Simulation summary

According to DFT-r2SCAN, Ga₂Zn₄Sc (Cmmm) has a mean Sc Bader volume of 12.9 Å^3, a mean Zn Bader volume of 15.0 Å^3 and a mean Ga Bader volume of 19.8 Å^3.

At the r2SCAN+rVV10 level, Pt₂Sr₃Sb₄ (C2/m) shows a mean Sr Bader volume of 19.8 Å^3, a mean Pt Bader volume of 28.1 Å^3 and a mean Sb Bader volume of 32.6 Å^3.